| crystal | case | method | remark | lower limit of log10 of the uptake rate on TiN(100) over that on SiO2 (150 °C) | lower limit of log10 of the uptake rate on TiN(100) over that on SiO2 (250 °C) | lower limit of log10 of the uptake rate on TiN(100) over that on SiO2 (350 °C) | upper limit of log10 of the uptake rate on TiN(100) over that on SiO2 (150 °C) | upper limit of log10 of the uptake rate on TiN(100) over that on SiO2 (250 °C) | upper limit of log10 of the uptake rate on TiN(100) over that on SiO2 (350 °C) |
|---|---|---|---|---|---|---|---|---|---|
| bare TiN(100) versus amorphous SiO2 with 4.1 OH per nm² | initial uptake of RuO4 after the inhibitor pyridine (100 Pa; a layer with a one-molecule gap in each cell wherever it stays), precursor at 10 Pa | transition-state theory on rev-vdW-DF2//r²SCAN+rVV10 (no better than guessing on published processes) | this method missed its lab check on sticking probabilities; first steps on ideal surfaces, not a film's selectivity; one patch of a glass that a learned potential made; the limits are for a further step that takes 1 s or no time; the slab has a lower form; this approach missed its lab check on selectivity; uptake on TiN(100) may be too high | 12.2 | 10.7 | 9.6 | 24.7 | 23.1 | 21.9 |